Calculated properties

Calculations on Ge self-diffusion along the Σ9 (221)[1-10] symmetric tilt grain boundary in diamond-cubic Ge (charge 0) with DFT-HSE06 (remark: not checked against measurements) yield a formation energy of the Ge vacancy of 3.08 eV and a formation energy of the Ge self-interstitial of 2.80 eV.